wurtzite AlN with B on 4.17% of the cation sites and Gd on 4.17% of the cation sites, stress-free, one quasi-random Al44B2Gd2N48 cell, uniform polarization reversal through the layered hexagonal structure by LDA (remark: the same calculation in r2SCAN+rVV10 missed its lab check; real films switch at far lower fields) -> intrinsic coercive field from max. dE/dP along the path, forward switching 29.7 MV/cm, Ec,int from the path's maximum slope, backward direction 30.7 MV/cm